Computed values

* trigonal Al3As2Sb [P3m1], Sn substituting for Sb (Sn_Sb), site fraction 1/4: r2SCANh computed occupied-unoccupied gap 0.000 eV
* Ti2InC MAX phase (11-20) surface, 7.8 Å thick film: PBEsol surface energy 2.46 J/m²
* HfSnSi2O8 [I-4m2]: HSE06 computed energy band gap 4.64 eV
* trigonal Tl2As2TiS6 (10-10) surface [P-3], 17.2 Å thick film: r2SCAN E_vac − E_CBM 4.36 eV
* tetragonal Fe4Co [I4/mmm]: PBE density of states within about 0.2 eV of the Fermi energy 0.580 states/eV per atom, spin polarization near EF 13.46 %, largest local spin magnetic moment μ_spin 2.618 Bohr magnetons
* TiSi2, thin (001)-oriented layer, film thickness ~7 Å: PBE vacuum work function 4.42 eV
* α-SnO [P4/nmm], sheet, 2 layers: vdW-DF cleavage energy Ecl 0.29 J/m²
* monoclinic Pd2Ni5IrSi8 [Cm]: MACE-MPA-0 (machine-learned potential) B0 162 GPa
* Mg3Sn, thin (0001)-oriented layer, ≈10 Å thick, Mg → In substitution at the outermost Mg sites: PBE (remark: doubtful) density of states within about 0.2 eV of the Fermi energy 0.469 states/eV per atom
* rock-salt NaBr [Fm-3m]: AM05 formation enthalpy -1.68 eV atom⁻¹; vs expt.: formation enthalpy -361 kJ/mol (cubic, 298 K)
* tetragonal ordered W0.5Mo0.5Ge0.5Si1.5 [P4mm], neutral Si antisite on the W site (Si_W), 24-atom supercell, referenced to the pure elements: MACE-MPA-0 (machine-learned potential) formation energy 3.71 eV
* monoclinic Hf2Zr4CN5 [C2/m]: r2SCAN density of states within about 0.4 eV of the Fermi energy 0.286 states/eV per atom, excess enthalpy over a mechanical mixture of C2/m Hf6CN5 and C2/m Zr6CN5 -5.967 meV atom⁻¹